DFT results

Formula & Symmetry & System & Method & Result & expt. \\
\hline
Ag$_{2}$ZnSnS$_{4}$ & Pm & - & r2SCAN+rVV10 & volume 20 Å³/atom & - \\
TiMoS$_{4}$ & P$\bar{3}$m1 & - & rev-vdW-DF2 & net magnetic moment 0.0 μB/atom & - \\
β-Na$_{2}$S$_{2}$ & - & - & r2SCAN+rVV10 & density 2.12 g/cm³; energy above competing phases -14 meV/atom; cohesive energy 3.11 eV/atom & density 2.05 g/cm³ (β, Li2O2 type) \\
InGe$_{2}$As(122) surface & Pmn2$_{1}$ & - & r2SCAN+rVV10 & surface energy 0.9 J/m2 & - \\
Co$_{3}$NiSi$_{4}$(01$\bar{1}$2) surface & R3 & nonmagnetic calculation & r2SCAN meta-GGA & surface energy 1.7 J/m2 & - \\
CuRuO$_{2}$ & P2$_{1}$/m & element: O, hole: whole & r2SCAN, with a whole hole & first inflection of the O K edge with a whole hole 530.6 eV; first peak of the O K edge with a whole hole 532.8 eV; cross-section at the first peak of the O K edge with a whole hole 1.617 Mb; tallest peak of the O K edge with a whole hole 532.8 eV & - \\
CsWO$_{3}$ & Pm$\bar{3}$m & - & r2SCAN meta-GGA & volume 13 Å³/atom & - \\
Sc$_{3}$B$_{4}$O(0001) surface & P6$_{3}$/mmc & - & r2SCAN meta-GGA & work function 4.1 eV & - \\